AMSET without the carriers' screening of phonons (r2SCAN's bands fitted to HSE06's, with spin-orbit coupling) predicts that Mg4ZnSe5 (Cmc21) (temperature: 900, bands: hse06, carriers: holes, doping: 19) has a mobility of holes at 900 K by AMSET of 2 cm²/(V s), a mobility of holes at 900 K by AMSET along the second-best axis of 2 cm²/(V s), a share of polar phonons in the pure crystal's scattering of holes at 900 K of 94 %, a rate at which polar phonons scatter holes in the pure crystal at 900 K of 397.1 per ps, a mobility with 10¹⁹ holes per cm³ at 900 K by AMSET of 2 cm²/(V s) and a conductivity with 10¹⁹ holes per cm³ at 900 K by AMSET of 3 S/cm.
AMSET without the carriers' screening of phonons (r2SCAN's bands fitted to HSE06's, with spin-orbit coupling) gives alpha-Al$_{4}$SiC$_{4}$ a mobility of holes at 900 K by AMSET of 3 cm²/(V s), a peak power factor with holes at 900 K by AMSET of 12.2 μW/(cm K²), a Seebeck coefficient with 10¹⁹ holes per cm³ at 900 K by AMSET of 546 μV/K, a peak figure of merit with holes at 900 K for an assumed lattice of 0.72, a mobility of holes at 900 K by AMSET along the second-best axis of 5 cm²/(V s) and a rate at which polar phonons scatter holes in the pure crystal at 900 K of 216.5 per ps.